RuCl₂(CO)₂* ⟶ RuCl(CO)₂* + Cl* dissociation on the mixed Ru/Si-terminated (110) facet of RuSi (CsCl type) | rev-vdW-DF2 (remark: the saddle has no imaginary mode on a rigid slab) | dTS(Ru-Cl), breaking bond 4.84 Å | net adsorbate charge at the transition state from Bader analysis -1.43 e | ZPE correction to the forward barrier -0.02 eV